| Formula | Space group | Functional | Remark | Electron effective mass [m_0] |
|---|---|---|---|---|
| ordered CaCd0.5Zn1.5Te3 | P3m1 | r2SCAN meta-GGA | - | 0.16 |
| SrSnTe2 | R-3m | mBEEF | - | 0.24 |
| ordered Cs0.5Rb0.5InI2 | C2 | r2SCAN meta-GGA | - | 0.58 |
| ordered PbSe0.8Te0.2 | C2/m | r2SCAN meta-GGA | doubtful | 0.15 |
| SrAg2GeS4 | I222 | optB86b-vdW | - | 0.25 |
| Na2Li2SrP2 | R-3m | DFT (PBEsol) | - | 0.39 |
| BeCuAgGeS4 | I-4 | r2SCAN meta-GGA | doubtful | 0.25 |
| ScZn3AlO6 | R3m | HSE06 hybrid DFT | - | 0.38 |
| Ag2CaCl4 | C2/m | r2SCAN meta-GGA | - | 0.45 |
| ordered Sc0.4In0.4Ga0.2N | R-3m | DFT (PBEsol) | - | 0.45 |
| InGa4AlP6 | P3m1 | HISS | - | 0.37 |
| Ca4Sn2SeO7 | Pm | HSE06 hybrid DFT | - | 0.33 |